Simulation summary

compound, symmetry, case, theory, theoretical min. direct gap [eV]
BiGaO2S, No. 99, -, BEEF-vdW, 2.072
MgCd2S3, I-4m2, +1.5% uniaxial strain along [001], GLLB-SC, 3.235
BeNaSb, No. 129, on the lattice of NaBeAs, r²SCANh, 1.391
Ba2SrS3, P-3m1, -, hybrid DFT (HSE06), 3.458